Calculations on Cl substituting for Al at the Σ5 (310)[001] symmetric tilt grain boundary in CsCl-type IrAl (one solute atom per 0.85 nm²) with RPBE (remark: not checked against measurements; the solute relaxes over 1 Å off that site) yield a segregation energy at the most stable site, relative to a substitutional site in bulk IrAl (negative = favorable segregation) of -2.02 eV.